DFT results

When a free-standing 1.21 nm thick (110) film of Rh (space group Fm-3m) (9 atomic layers thick, top surface covered by an ordered fluorine overlayer at 9.8 atoms nm⁻²) is calculated with RPBE on rescaled r2SCAN geometries (remark: functionals differ widely on its moments), the maximum atomic magnetic moment is 0.00 μB. We ran r2SCAN on cleavage on the (001) plane of TaP (space group I41md) (NbAs-type structure, cut between atomic planes 1.90 Å apart, with Ta outermost on one side and P on the other) (remark: r2SCAN probably overstates the clean faces' magnetism) and found that its max. atomic magnetic moment (rigid opening displacement δ = 1.4 Å) is 0.35 μB, its max. atomic magnetic moment (rigid opening displacement δ = 1.9 Å) is 0.54 μB, its max. atomic magnetic moment (rigid opening displacement δ = 2.6 Å) is 0.63 μB, its max. atomic magnetic moment (rigid opening displacement δ = 3.6 Å) is 0.66 μB and its maximum local magnetic moment at large rigid separation is 0.64 μB. When a free-standing 0.44 nm diameter [110] nanowire of Ru2Al3 (space group I4/mmm) (5 atoms per repeat, as Al3Ru2) is calculated with PBEsol on rescaled r2SCAN geometries (remark: functionals differ widely on its moments; its moments gain little, and may vanish with more k-points), the maximum atomic magnetic moment is 0.00 μB. When cleavage on the (101) plane of TiAl (space group P4/mmm) (L10 structure, cut between atomic planes 1.42 Å apart, with Ti and Al outermost on both sides) is calculated with r2SCAN (remark: r2SCAN probably overstates the clean faces' magnetism), the max. atomic magnetic moment (rigid opening displacement δ = 0.45 Å) is 0.71 μB, the max. atomic magnetic moment (rigid opening displacement δ = 0.6 Å) is 0.73 μB, the max. atomic magnetic moment (rigid opening displacement δ = 0.69 Å) is 0.75 μB, the max. atomic magnetic moment (rigid opening displacement δ = 0.8 Å) is 0.77 μB, the max. atomic magnetic moment (rigid opening displacement δ = 1.05 Å) is 0.83 μB and the max. atomic magnetic moment (rigid opening displacement δ = 1.4 Å) is 0.83 μB. We ran r2SCAN on fcc Cu Σ5(310)[001] STGB (Mn on a host site at the boundary) (40-site bicrystal (narrowest width 3.6 Å, GBs 12 Å apart) with one Mn per 0.20 nm² of GB, stretched normal to the GB plane at 0 K with the lateral cell vectors frozen) and found that its largest atomic magnetic moment (at the highest normal stress) is 4.3 μB. We ran r2SCAN on a free-standing 0.23 nm thick (100) film of HfN (space group Fm-3m) (1-atom-thick layer) (remark: magnetic here, unlike the bulk, perhaps spuriously; functionals differ widely on its moments; another spin state competes) and found that its maximum atomic magnetic moment is 0.46 μB, its min. on-site moment μ_min (negative if antiparallel to μ_max) is -0.03 μB and its summed site magnetic moments Σm_i per 2-atom cell is 0.43 μB. We ran r2SCAN on rescaled PBEsol geometries on a free-standing 1.84 nm thick (110) film of Ni (space group Fm-3m) (15 atomic layers) and found that its maximum atomic magnetic moment is 0.87 μB, its min. on-site moment μ_min (negative if antiparallel to μ_max) is 0.68 μB and its summed site magnetic moments Σm_i per 15-atom cell is 11.21 μB. When a free-standing 2.28 nm thick (112) film of Al3Ti (space group I4/mmm) (D0_22 structure, 10 atomic layers thick) is calculated with r2SCAN (remark: magnetic here, unlike the bulk, perhaps spuriously; functionals differ widely on its moments), the maximum atomic magnetic moment is 0.56 μB, the min. on-site moment μ_min (negative if antiparallel to μ_max) is -0.04 μB and the summed site magnetic moments Σm_i per 40-atom cell is 0.98 μB.